{"formula": "alpha-Bi₂Te₃", "case": "substitutional erbium on the bismuth site", "xc": "DD-RSH-CAM", "distance between Er and its nearest neighbor Te in the 0 charge state [angstrom]": 3.10, "Er dopant offset from the lattice site at q = 0 [angstrom]": 0.16}